With r²SCAN, we obtain for Fe7Mn2 (No. 164) a theoretical E_g of 0.00 eV.

Calculations on Pd4Ba3As4 (No. 12) with r²SCAN yield a magnetic moment per atom of 0.00 μB per atom.

Calculations on BiLa3O2 (No. 139) with r²SCAN yield a volume per atom of 23.9 A^3/atom.

With r²SCAN, we obtain for Ni4La2LiGe3 (No. 115) a volume per atom of 16.9 A^3/atom.